Calculated properties

1. trigonal InGa3Se4 in P3m1, No. 156, (0001) plane strained biaxially by +2%: PET-OMat-S+D3(BJ) (machine-learned potential) E(ε) − E(0) 6.312 meV/atom, mean biaxial stress (tension positive) 1.877 GPa
2. trigonal TiMo3N4 in P-3m1, No. 164, (0001) plane strained biaxially by -2%: SevenNet-l3i5 (machine-learned potential) E(ε) − E(0) 11.15 meV/atom, mean biaxial stress (tension positive) -8.964 GPa
3. orthorhombic WMo2Si6 in C222, No. 21, under uniaxial strain of +1.6% in the [010] direction: TPSS E(ε) − E(0) 4.059 meV/atom, uniaxial stress σ (positive in tension) 6.057 GPa
4. rhombohedral CrNi3 in R-3m, No. 166, (0001) plane strained biaxially by -2.4%: PET-OMat-S (machine-learned potential) E(ε) − E(0) 19.50 meV/atom, mean biaxial stress (tension positive) -12.77 GPa
5. orthorhombic SnSiO4 in Cmmm, No. 65, (001) plane strained biaxially by -1%: PBE+D3(BJ) E(ε) − E(0) 2.537 meV/atom, mean biaxial stress (tension positive) -4.075 GPa
6. Mn2AlB2 MAB phase, under uniaxial strain of -0.8% in the [100] direction: PET-OMat-S (machine-learned potential) E(ε) − E(0) 0.697 meV/atom, uniaxial stress σ (positive in tension) -3.101 GPa
7. hexagonal Pd6GeSi2 in P-6, No. 174, under uniaxial strain of +2% in the [0001] direction: GGA-PBE E(ε) − E(0) 1.184 meV/atom, uniaxial stress σ (positive in tension) 1.350 GPa
8. RuCoNi in P21/m, +1% biaxial strain in the (100) plane: CHGNet 0.3.0 (machine-learned potential) E(ε) − E(0) 1.513 meV/atom, mean biaxial stress (tension positive) 1.903 GPa
9. trigonal Cd4SSe2Te in P3m1, No. 156, (0001) plane strained biaxially by +0.5%: Stillinger-Weber (force field) E(ε) − E(0) 0.440 meV/atom, mean biaxial stress (tension positive) 0.498 GPa
10. orthorhombic SnGeTe2 in Pmn21, No. 31, (010) plane strained biaxially by +0.8%: rVV10 E(ε) − E(0) 0.874 meV/atom, mean biaxial stress (tension positive) 0.548 GPa
11. orthorhombic Co4HfZrSi4 in Cmmm, No. 65, +3% equibiaxial strain in (001), other strain components zero: PET-OMat-S (machine-learned potential) E(ε) − E(0) 30.01 meV/atom, mean biaxial stress (tension positive) 11.09 GPa
12. wurtzite AlSb in P63mc, No. 186, (0001) plane strained biaxially by +2.4%: r²SCAN E(ε) − E(0) 13.04 meV/atom, mean biaxial stress (tension positive) 2.841 GPa
13. tetragonal PbSn4Se5 in I4/mmm, No. 139, +2.25% strain along [100], no Poisson relaxation: vdW-DF-C09 E(ε) − E(0) 4.095 meV/atom, uniaxial stress σ (positive in tension) 2.030 GPa
14. trigonal MoSSe in P3m1, No. 156, +1% equibiaxial strain in (0001), other strain components zero: PET-OMat-S+D3(BJ) (machine-learned potential) E(ε) − E(0) 2.795 meV/atom, mean biaxial stress (tension positive) 2.364 GPa
15. cementite-type Co3C, under uniaxial strain of -3.6% in the [100] direction: MACE-MPA-0 (machine-learned potential) E(ε) − E(0) 10.59 meV/atom, uniaxial stress σ (positive in tension) -10.84 GPa
16. orthorhombic RuNi3Si8 in Cmmm, No. 65, +1% equibiaxial strain in (001), other strain components zero: MACE-MPA-0 (machine-learned potential) E(ε) − E(0) 2.868 meV/atom, mean biaxial stress (tension positive) 3.222 GPa